Simulation summary

BH2 adsorbed on Ir(111) precovered with 1.9 acac per nm², 1.61 nm² cell, acac: acetylacetonate by rev-vdW-DF2 (remark: this method missed its lab check on clean surfaces; the clean surface's cell may differ in width) -> shift in adsorption energy vs. the clean surface (positive if weaker) 0.10 eV
SiH2CH3 adsorbed on Ni/Si-terminated NiSi(111) precovered with 1.9 Me-amd per nm², 1.54 nm² cell, Me-amd: N,N'-dimethylacetamidinate by RPBE//rev-vdW-DF2 (remark: the same calculation in rev-vdW-DF2 missed its lab check on clean surfaces; the layer rearranges into a higher form than its reference, and a lower one may exist; the search may have missed a lower arrangement of the layer; the clean surface's cell may differ in width) -> shift in adsorption energy vs. the clean surface (positive if weaker) -0.10 eV
AlH3(N(CH3)3) adsorbed on Mo(110) precovered with 3.6 N(CH3)2 per nm², 1.12 nm² cell by RPBE//rev-vdW-DF2 (remark: the same calculation in rev-vdW-DF2 missed its lab check on clean surfaces; the layer rearranges into a higher form than its reference, and a lower one may exist; it may split as it lands; an adsorbed state may be short-lived) -> shift in adsorption energy vs. the clean surface (positive if weaker) 2.06 eV
CH$_3$ adsorbed at Ru(10$\bar{1}$5) with 1.2 nm⁻² of pre-adsorbed chd, 1.69 nm² cell, chd: 1,3-cyclohexadiene by optB88-vdW//rev-vdW-DF2 (remark: the same calculation in rev-vdW-DF2 missed its lab check on clean surfaces; the clean surface's cell may differ in width) -> shift in adsorption energy vs. the clean surface (positive if weaker) 0.16 eV
AlH3(N(CH3)3) adsorbed on Rh(111) precovered with 2.5 Me-amd per nm², 1.57 nm² cell, Me-amd: N,N'-dimethylacetamidinate by r2SCAN+rVV10//rev-vdW-DF2 (remark: the same calculation in rev-vdW-DF2 missed its lab check on clean surfaces; it may split as it lands; the slab's lower magnetic state isn't used; the clean surface's cell may differ in width) -> shift in adsorption energy vs. the clean surface (positive if weaker) 0.85 eV